First-principles data

trigonal Mg₂ZnAs₂ (P3m1) | r²SCAN+rVV10 | volume: 19.8 Å³/atom
rhombohedral Sc₃VO₆ (R3̄) | r²SCAN+U+rVV10 | volume: 11.4 Å³/atom
B20 RuGe (P213) | r²SCAN | volume: 14.3 Å³/atom
rhombohedral InGaSeS₂ (R3m) | r²SCAN+rVV10 | volume: 23.1 Å³/atom